Computed values

Calculations on Te-doped m-ZrO2 (P21/c), 12.5 cat% Te (σ = 0, single SQS configuration, Zr28Te4O64) with r2SCAN+rVV10 yield a mean Z* of Te of 5.54 e, a mean Z* of Zr of 5.37 e and a mean Z* of O of -2.69 e.
With r2SCAN+rVV10, we obtain for Te-doped t-HfO2 (P42/nmc, 3.12% Te on cation sites) (σ = 0, single SQS configuration, Hf31TeO64) (remark: the tetragonal cell is distorted, and is tetragonal only on average; the cell is held, and may deform if free; the atoms moved further after the cell was relaxed, which leaves some stress) a mean Z* of Te of 5.59 e, a mean Z* of Hf of 5.27 e and a mean Z* of O of -2.64 e.
Calculations on Pca2₁ ZrO2 with 6.25% Te on the cation sites (σ = 0, single SQS configuration, Zr30Te2O64) with r2SCAN+rVV10 yield a mean Z* of Te of 5.47 e, a mean Z* of Zr of 5.40 e and a mean Z* of O of -2.70 e.
With r2SCAN+rVV10, we obtain for Te-doped m-Hf0.5Zr0.5O2 (P21/c), 6.25 cat% Te (σ = 0, single SQS configuration, Hf15Zr15Te2O64) a mean Z* of Te of 5.42 e, a mean Z* of Hf of 5.21 e, a mean Z* of Zr of 5.29 e and a mean Z* of O of -2.63 e.